Computed values

At the r²SCAN level, Mn4NbTi in P-3m1 shows a VRH Poisson's ratio of 0.403, an isotropic aggregate V_P of 6.358 km/s, a transverse sound velocity v_t of the polycrystalline aggregate of 2.558 km/s and an elastic-constant Debye temperature T_D of 370.3 K.